Computed values

## La2CuFeO6 (space group R-3)
r2SCAN+U results
largest atomic moment: 3.76 μB
magnetisation: 0.30 T
lead of parallel spins over the best other order: 112 meV per magnetic atom

## La2MnFeO6 (space group P21/c)
r²SCAN results
largest atomic moment: 3.77 μB
magnetisation: 0.00 T
lead of parallel spins over the best other order: -54 meV per magnetic atom